Simulation summary

crystal; space group; system; method; E_surf [J/m^2]
HoIrGa(112) surface; No. 62; -; r²SCAN; 1.48
Pt3Cd; Cmmm; (010) surface; PBE; 1.29
CaMgNi(11-20) surface; No. 189; spin-unpolarized; r²SCAN; 0.87
Hf₂Pb(001) surface; No. 139; -; r²SCAN+rVV10; 1.65
ordered Hf₀.₅Ti₀.₅(10-11) surface; No. 187; -; r²SCAN+rVV10; 2.18
WGa₄(211) surface; No. 229; -; r²SCAN; 1.67
PdH; Fm-3m; (111) surface; r²SCAN; 0.54
L12 PdCu3; Pm-3m; (100) surface; PBE; 1.51